Calculated properties

Cs4Mg2SbAsI2 (space group #1)
functional: PET-OMAD-S (machine-learned potential)
energy of mixing from Cs2MgAsI and Cs2MgSbI in the Ima2 structure: -0.562 meV/atom